First-principles data

[GGA-PBEsol] ordered In1.5Ga0.5O3 (#146) (remark: without LO-TO splitting): maximum zone-center phonon frequency (no LO-TO splitting) = 609 cm-1
[r²SCAN] InCu (P63/mmc), at 20 GPa: D(E) averaged from about 0.2 eV below to about 0.2 eV above E_F = 0.384 states/eV per atom, Fermi-surface average of v_F = 11.22 10⁵ m/s